HgZn15Ga2Al2S16Cl12 (P-4, no. 81); r2SCAN+rVV10; formation energy -1.14 eV/atom